Simulation summary

Crystal	Symmetry	Theory	Remark	Enthalpy of formation [eV per atom]
SnHf$_{3}$S$_{5}$Te$_{3}$	P3m1, no. 156	PET-OMat-S (machine-learned potential)	doubtful: it includes the strain energy of another functional's geometry	-1.0